Calculated properties

We ran HSE06 hybrid DFT on V_N defect in the interface region of Al2SiO5 on GaN(0001) (d = 6.1 Å from interface 2 into GaN, (000-1) N-face of GaN abutting Al2SiO5, NN: 4 Ga) (remark: one site in one model; a metastable level; this method missed its lab check) and found that its transition level above valence band of amorphous Al2SiO5 (0/-1) is 4.16 eV and its transition level below conduction band of amorphous Al2SiO5 (0/-1) is 1.56 eV.